Simulation summary

DFT-PBEsol run on Ag at the coincidence interface of Cu(001) with TiN(001), one solute atom per 0.83 nm², matched at 13:9 surface cells, rotated by 33.7°, TiN strained by 1.5% and 1.5% (remark: the same calculation in r2SCAN missed its lab check; an idealized interface, with no sites tried inside the TiN) finished: ΔW_sep per solute atom (Rice-Wang), solute on the TiN fracture surface, negative for embrittlement = 1.85 eV